Calculated properties

Formula & Symmetry & Case & Theory & Remark & E_surf [J m⁻²] \\
\hline
Ga₄AlN₃P₂(112̄0) surface & R3m & 3.4 Å thin film & DFT-r2SCAN & doubtful: it includes the strain energy of another functional's geometry & 0.51 \\
marcasite-type OsSb₂(1 0 0) surface & - & 14.9 Å thin film & DFT-PBEsol & - & 2.09 \\
FeB-type YNi(0 1 0) surface & - & 4.1 Å thin film & PET-MAD-S 1.6 (machine-learned potential) & - & 1.34 \\
GeSb₂Se₄(101̄1) surface & R3̄m & 3.5 Å thin film & DFT-r2SCAN & doubtful: it includes the strain energy of another functional's geometry & 0.28 \\
WMoSi₄(0 1 0) surface & Cmmm & 11.7 Å thin film & DFT-PBEsol & - & 2.71 \\
FeRu₃(0001) surface & P6₃/mmc & 8.3 Å thin film & RPBE & doubtful: it includes the strain energy of another functional's geometry & 2.54 \\
Nb₂O₅(0 1 0) surface & Pmmn & 6.4 Å thin film & DFT-PBEsol & - & 0.75 \\
ZrTiC₂(112̄0) surface & R3̄m & 9.6 Å thin film & DFT (LDA) & doubtful: it includes the strain energy of another functional's geometry & 3.84 \\
GeSiO₄(0 1 0) surface & Cmmm & 9.3 Å thin film & DFT-PBE & - & 0.97 \\
rutile GeO₂(0 0 1) surface & - & 4.3 Å thin film & DFT-PBE & doubtful: it includes the strain energy of another functional's geometry & 2.12 \\
PdSeS & Pca21 & (010) surface, 17.6 Å film & DFT-PBEsol & - & 0.58 \\
TaWC & P3m1 & (11-20) surface, 4.6 Å film & DFT-PBE & doubtful: it includes the strain energy of another functional's geometry & 3.48 \\